## clean p(2×2)-reconstructed Si(100) surface with asymmetric dimers, band of the C-C stretch of CH3 bonded to C (one mode per cell) at the reacting site after the step Hf(NEtMe)4 → Hf(NEtMe)3* + NEtMe*, 1.2 nm² cell
r2SCAN+rVV10 results
remark: the product may have lower forms
harmonic vibrational frequency: 1048 1/cm

## low-cristobalite SiO2(101) (single-silanol coverage: 4.9 nm⁻²), band of the rock of CH3 bonded to C (mixed with the wag of CH2 bonded to C and Si; one mode per cell) at the reacting site after the step O-H* + Si(nPr)(OMe)3 → O-Si(nPr)(OMe)2* + MeOH, 1.6 nm² cell
rev-vdW-DF2 results
remark: such values missed their lab check in r2SCAN+rVV10; the product may have lower forms
harmonic vibrational frequency: 1013 1/cm